Calculated properties

a-InGaZnO₄ (cooling rate 270 K/ps), Ga atom (bonded to 5 O; 3.43 Å from the defect) at an O vacancy holding two H (charge 0; as two H on metals; the missing O was bonded to 2 In and 2 Zn; nearest metals Zn at 1.8 Å, Zn at 2.0 Å, In at 2.2 Å, Ga at 3.4 Å and Ga at 3.5 Å) by r2SCAN meta-GGA (remark: not checked against measurements; a learned potential made the glass; includes a lasting rearrangement of the glass; with the core hole its sign may differ) => initial-state Ga 1s core-level shift (CLS) from the mean Ga binding energy in the defect-free film -0.37 eV, Ga 1s binding energy shift in the initial-state approximation, relative to the same atom without the defect -0.10 eV